Simulation summary

PET-OMat-S (machine-learned potential) gives BaSrSbCl (space group P4/mmm, tetragonal) (constrained to the BaSrAsCl lattice) a single-crystal elastic constant C44 of 7.84 GPa and a Poisson's ratio ν_H in the Hill approximation of 0.307.